Formula	Symmetry	Case	Theory	Remark	Semilocal ionisation energy [eV]	Semilocal electron affinity [eV]
K4Bi2Si2O7(CO3)2	R-3m	(0001) surface, against: Si	r²SCAN+rVV10	the crystal distorts in a learned potential	4.78	0.84
Bi5SbO20N4 (001) surface	P2	atoms: as cut	r²SCAN+rVV10	-	8.16	5.74
LiTlBa2Mg4W2O24P4 (0001) surface	R3	-	r²SCAN	-	9.51	6.88
cubic lutetium pyrogermanate (211) surface	-	against: GaAs	r²SCAN	a learned potential puts a cut that couldn't be used 0.41 J/m² lower	7.00	2.99
La2SiF2	P-3m1	(0001) surface, atoms: as cut	r²SCAN+rVV10	-	2.99	2.71
zinc-blende iron monocarbide (110) surface	-	atoms: as cut	r²SCAN+rVV10	-	5.15	4.47
Hf2MgBa2K2O5F6 (001) surface	P4/nmm	against: CdTe	r²SCAN+rVV10	-	4.07	-0.12
VOF3	Imm2	(010) surface	r²SCAN+rVV10	-	10.24	6.99
Cs2Mg2AlSbTe3	Cm	(010) surface	r²SCAN+rVV10	-	2.32	0.33
ordered W0.5Mo0.5O3 (001) surface	P2_1/m	-	r²SCAN+rVV10	-	8.52	6.80
Ba2MgB6O12	R-3	(01-15) surface	r²SCAN	-	6.83	0.73
Li3Ba3Sm2ScO9	C2221	(110) surface	r²SCAN+rVV10	4f levels left out	3.89	0.52
Rb12SiTe3F10	Im-3m	(110) surface	r²SCAN	-	2.42	-0.48
TaMgYCaO6 (010) surface	Pc	against: SiC	r²SCAN	about 0.4 eV more on a face of like energy	7.03	2.11
BaSnF6	R-3	(11-20) surface, atoms: as cut, against: Si	r²SCAN+rVV10	-	10.02	3.66
NbTi3Hf2ZnBiO16 (22-1) surface	P-1	-	r²SCAN+rVV10	-	7.23	5.57